Calculated properties

YZrIr2Al (I-4m2, no. 119), uniaxially strained by +2.4% along [001] by DFT (PBEsol) -> DOS within ~0.2 eV of E_F 0.701 states/eV per atom, uniaxial stress (+ tensile, − compressive) 3.376 GPa
Y3Ag2Al (P4/mmm, no. 123) by WC -> DOS within ~0.2 eV of E_F 0.622 states/eV per atom
ScHfMo4 (F-43m, no. 216) by TM -> DOS within ~0.2 eV of E_F 0.746 states/eV per atom
Ta3WCo2 (Fmm2, no. 42), -0.75% isotropic strain within the (001) plane by r2SCAN meta-GGA -> DOS within ~0.2 eV of E_F 0.818 states/eV per atom, strain energy per atom 1.818 meV per atom, average in-plane stress (σ_xx + σ_yy)/2 (tensile > 0) -2.567 GPa
ordered GaP0.5Sb0.5 (R3m, no. 160), uniaxially strained by +1.2% along [0001] by BEEF-vdW -> DOS within ~0.2 eV of E_F 0.056 states/eV per atom, strain energy per atom 1.148 meV per atom, uniaxial stress (+ tensile, − compressive) 1.294 GPa
Ni2C (P-62m, no. 189), constrained to the Ni2B lattice by HISS -> DOS within ~0.2 eV of E_F 0.211 states/eV per atom
Nb6WAl (Cmmm, no. 65) by LDA (VWN) -> DOS within ~0.2 eV of E_F 0.794 states/eV per atom
PtAg (P-3m1, no. 164) by HSE06 hybrid DFT -> DOS within ~0.2 eV of E_F 0.415 states/eV per atom, average v_F 8.431 10⁵ m/s
B2 RuAl (Pm-3m), +4.5% shear strain between [001] and [110] by DFT (PBEsol) -> DOS within ~0.2 eV of E_F 0.777 states/eV per atom, average v_F 5.621 10⁵ m/s, strain energy per atom 11.45 meV per atom, shear stress component 6.215 GPa
L12 Ni3Pd by r2SCAN meta-GGA -> DOS within ~0.2 eV of E_F 1.293 states/eV per atom, DOS spin polarization near E_F -79.53 %, maximum local spin moment 0.841 Bohr magnetons
CoNiGe2Si2 (R-3m, no. 166) by HSE06 hybrid DFT -> DOS within ~0.2 eV of E_F 0.147 states/eV per atom
CaRhAl4Si2 (P4/mmm, no. 123) by DFT-LDA -> DOS within ~0.2 eV of E_F 0.199 states/eV per atom
ordered Sn0.5Si2Ge0.5C2 (Cm, no. 8) by r2SCAN meta-GGA -> DOS within ~0.2 eV of E_F 0.079 states/eV per atom
Ba2IrZnO6 (Fm-3m), at 12 GPa by DFT (PBEsol) (remark: not the ground state) -> DOS within ~0.2 eV of E_F 0.445 states/eV per atom, DOS spin polarization near E_F 27.90 %, maximum local spin moment 0.997 Bohr magnetons
Mg2YAg (F-43m, no. 216) by r2SCAN meta-GGA -> DOS within ~0.2 eV of E_F 0.531 states/eV per atom, average v_F 4.684 10⁵ m/s, Voigt–Reuss–Hill shear modulus 26.19 GPa, polycrystalline Young's modulus (Hill) 67.87 GPa, stiffness matrix element C11 74.76 GPa, stiffness matrix element C12 45.70 GPa
ZrAuCu4 (F-43m, no. 216) by OFR2 -> DOS within ~0.2 eV of E_F 0.550 states/eV per atom